At the r²SCAN+rVV10 level, cubic Ag3Sn2Si3P6 in No. 217 shows a density of 4.96 g cm⁻³, a formation energy with respect to competing phases of -58 meV atom⁻¹ and a cohesive energy per atom of 3.90 eV per atom.
At the r²SCAN+rVV10 level, orthorhombic TlCu2TaTe4 in No. 40 shows a density of 7.21 g cm⁻³, a formation energy with respect to competing phases of 39 meV atom⁻¹ and a cohesive energy per atom of 3.90 eV per atom.